Calculated properties

Ti₂NCl₂ MXene was studied in r2SCAN+rVV10, from the Fermi surface, where its directionally averaged Drude plasma energy equals 3.57 eV.

CuRu₂La₃I in No. 160 was studied in r2SCAN, from the Fermi surface, where its directionally averaged Drude plasma energy equals 2.02 eV.

Rh₃PrB₂ in No. 191 was studied in r2SCAN+rVV10, from the Fermi surface, where its directionally averaged Drude plasma energy equals 4.88 eV.

Y2Al in Pnma was studied in r2SCAN, from the Fermi surface, where its directionally averaged Drude plasma energy equals 2.34 eV.

Within r2SCAN, from the Fermi surface, Bi₃Tl₄Cs in No. 166 is found to have a directionally averaged Drude plasma energy of 2.82 eV.

Ir₂Lu₂Si in No. 71 was studied in r2SCAN+rVV10, from the Fermi surface, where its directionally averaged Drude plasma energy equals 4.85 eV.

Within r2SCAN, from the Fermi surface, Sc₂Y₃Ge₃ in No. 193 is found to have a directionally averaged Drude plasma energy of 1.80 eV.

Al₁₁W₂Ta₂ in No. 12 was studied in r2SCAN, from the Fermi surface, where its directionally averaged Drude plasma energy equals 1.71 eV.

Within r2SCAN+rVV10, from the Fermi surface, NiAs-type scandium monotelluride is found to have a directionally averaged Drude plasma energy of 3.21 eV.

Ni₂TiZrP₂ in No. 11 was studied in r2SCAN, from the Fermi surface, where its directionally averaged Drude plasma energy equals 2.22 eV.

Within r2SCAN, from the Fermi surface, La3Pt2 in R-3 is found to have a directionally averaged Drude plasma energy of 2.10 eV.

CsZr3RuSb3 in P63/m was studied in r2SCAN+rVV10, from the Fermi surface, where its directionally averaged Drude plasma energy equals 2.17 eV.